Simulation summary

We ran rev-vdW-DF2 on Ru(chd)(CO)2 adsorbed on Ru(10-11) (chd: 1,3-cyclohexadiene) (remark: some starts fell apart, so it may be short-lived) and found that its shortest Ru-Ru bond length at the adsorbate/surface interface is 2.65 Å, its shortest C-Ru distance (adsorbate C, surface Ru) is 2.03 Å, its shortest O-Ru distance (adsorbate O, surface Ru) is 2.19 Å, its longest Ru-C bond length in the adsorbate is 2.29 Å, its max. C-C bond length (adsorbate) is 1.54 Å and its longest C-O bond length in the adsorbate is 1.31 Å.
When cleavage of chlorine from surface-bound Si2Cl6, with SiCl2SiCl3 and Cl both staying adsorbed, on CoSi2(111) terminated by silicon is calculated with optB88-vdW//rev-vdW-DF2 (remark: not checked against measurements), the ΔE_rxn (species adsorbed separately) is -0.78 eV.
We ran ωB97X-D3(BJ) on gaseous ZnCl(OtBu)⁻ (doublet, anion of: (tert-butoxo)chlorozinc) and found that its d(Zn–Cl) is 2.314 Å, its d(Zn–O) is 1.896 Å and its θ_Cl-Zn-O is 119 deg.
We ran PBEsol on HSE06 geometries on a Sn-vacancy complex in diamond cubic Si (charge -1, spin 1/2, about C2h symmetry, nucleus: Si with 4 Si at 2.35 to 2.36 Å, 3.9 Å from the atom with the most spin, mean of 4 alike) (remark: sensitive to the k-mesh; the isotropic part lacks core polarization) and found that its isotropic hyperfine constant a(²⁹Si) is -4.51 MHz and its anisotropic HF interaction constant b for ²⁹Si (defined by A∥ = a + 2b) is -2.07 MHz.
When CH3N(CH3)CH2CH(CH2)O* → CH3N(CH3)CH2CHCH2* + O* on the Al-terminated θ-CuAl2(001) surface is calculated with harmonic transition-state theory on optB88-vdW//rev-vdW-DF2 (remark: the same calculation in rev-vdW-DF2 missed its lab check on barriers), the log₁₀(k_−1/s⁻¹), reverse step, per site with θ = 1 for each reacting adsorbate, T = 300 °C is -0.4.
We ran RPBE//rev-vdW-DF2 on the reaction CH3CH2CH3* → CH3CH2CH2* + H* on Si-terminated MnP-type RhSi(011) (axes b < a < c) (remark: the reactant is unbound in this method, so this means little) and found that its forward barrier E_a,fwd, referenced to the adsorbed reactant is 1.35 eV.
When zirconium on a copper site at a coherent twin boundary (CTB) on (111) in Cu (Fm-3m, No. 225) is calculated with r2SCAN (remark: this method missed its lab check), the Δγ per 1% of sites (dilute random solution estimate) is -0.2 mJ/m².
We ran HSE06 on r2SCAN+rVV10 geometries on AlN with the flat-layer hexagonal structure, held unbuckled (film constrained in plane to the (0001) net of the wurtzite phase, equibiaxial strain -1%) (remark: not checked against measurements) and found that its valence band offset (this phase's VBM minus the wurtzite film's, aligned on the anions) is 1.64 eV and its lowest unoccupied level with respect to that of the wurtzite film, using the anions for alignment is 0.87 eV.
We ran r2SCAN on glide on (111) with slip vector 1/2[1-10] in Al3Sc (Pm-3m, No. 221) (slip between atomic layers 2.34 Å apart, 2% in-plane biaxial tension) (remark: not checked against measurements) and found that its unstable stacking fault energy γ_usf with relaxation only normal to the slip plane is 1037 mJ/m², its u_max/u_slip on the γ-line, with relaxation only perpendicular to the slip plane is 0.6, its peak restoring shear stress from the GSFE curve, normal-only relaxation is 9.80 GPa and its generalized stacking fault energy (GSFE) at the end of the slip path, relaxed only normal to the fault plane is 607 mJ/m².
We ran rev-vdW-DF2 on TiI4* on Si-terminated C54-TiSi2(111) precovered by Ti* at 17.6 nm⁻² (surface cell area 1.36 nm²) (remark: this method missed its lab check on clean surfaces; an adsorbed state may be short-lived; it may split as it lands) and found that its ΔE_ads (negative for stable adsorption) is -6.44 eV.
We ran r2SCAN+rVV10 on the reaction Hf(MeCp)2Me(OMe) → Hf(MeCp)2(OMe)* + Me* (Hf(MeCp)2Me(OMe) = methoxo(methyl)bis(methylcyclopentadienyl)hafnium) on clean Mo(110) (1.12 nm² supercell) (remark: not checked against measurements) and found that its E(adsorbed products) − E(separated reactants), with the surface annealed is -3.41 eV.
When a free pair of neutral lithium and vanadium atoms (lowest-lying state found, measured from the free-atom dissociation limit) is calculated with scalar-relativistic MP2 (remark: not checked against measurements), the E_int at R = 0.3 Å is 694.1 eV, the E_int at R = 0.35 Å is 475.0 eV, the E_int at R = 0.4 Å is 335.6 eV, the E_int at R = 0.45 Å is 244.6 eV, the E_int at R = 0.5 Å is 183.5 eV and the E_int at R = 0.6 Å is 110.4 eV.